Simulation summary

r2SCAN+rVV10 gives the (1 0 0) surface plane of titanium vanadium tungsten nitride TiVW2N2 (space group Imm2) (4.2 Å thick) a WF of 3.81 eV. DFT-PBEsol predicts that a neutral germanium antisite on the palladium site (GePd) in palladium gallium aluminum germanide PdGa2Al2Ge (space group R3m) (24-atom simulation cell) has a DOS near EF (about ±0.4 eV) of 0.322 states/eV per atom. PBE+D3(BJ) predicts that the (0001) beta-trisilicon tetranitride surface (7.3 Å thick) (remark: doubtful: it includes the strain energy of another functional's geometry) has a γ_surf of 3.03 J/m². Measurements on Si3N4 (phase not stated) find a mean surface energy of 1.8 J/m² (clean powder). DFT-PBEsol predicts that the (11-20) rhombohedral lanthanum aluminum oxide surface (8.0 Å thick) has a CBM depth below vacuum of 2.45 eV.